Computed values

TaY on an amorphous Al2O3 substrate by r²SCAN (remark: a learned potential made the glass) => metal work function after separation from the dielectric 2.926 eV, rigid work of separation 3.197 J m⁻²
Cu3Os on an amorphous Al2O3 substrate by r²SCAN (remark: a learned potential made the glass) => metal work function after separation from the dielectric 4.201 eV, rigid work of separation 1.224 J m⁻²
crystalline TaV on amorphous Al2O3 with 4.5 O/nm² between them by r²SCAN (remark: a learned potential made the glass) => metal work function after separation from the dielectric 4.665 eV, rigid work of separation 2.352 J m⁻²
crystalline Ti3ZrN4 on an amorphous HfO2 substrate, with 2 interfacial O atoms per nm² by r²SCAN (remark: a learned potential made the glass) => metal work function after separation from the dielectric 4.490 eV, rigid work of separation 3.471 J m⁻²
Tl3Cu on an amorphous HfO2 substrate by r²SCAN (remark: a learned potential made the glass) => metal work function after separation from the dielectric 3.447 eV, rigid work of separation 0.347 J m⁻²
largely disordered NiTi on an amorphous ZrO2 substrate by r²SCAN (remark: a learned potential made the glass) => metal work function after separation from the dielectric 3.654 eV, rigid work of separation 4.253 J m⁻²
crystalline Nb3AlN4 on an amorphous ZrO2 substrate by r²SCAN (remark: a learned potential made the glass) => metal work function after separation from the dielectric 2.810 eV, rigid work of separation 2.316 J m⁻²
crystalline AlCu on an amorphous HfO2 substrate by r²SCAN (remark: a learned potential made the glass) => metal work function after separation from the dielectric 4.316 eV, rigid work of separation 1.873 J m⁻²
largely disordered Mg on amorphous HfO2 with 4.5 O/nm² between them by r²SCAN (remark: a learned potential made the glass) => metal work function after separation from the dielectric 3.808 eV
Au3Al on amorphous Al2O3 by r²SCAN (remark: a learned potential made the glass) => metal work function after separation from the dielectric 4.540 eV, rigid work of separation 1.215 J m⁻²
crystalline MoN on an amorphous HfSiO4 substrate by r²SCAN (remark: a learned potential made the glass) => metal work function after separation from the dielectric 3.593 eV, rigid work of separation 1.187 J m⁻²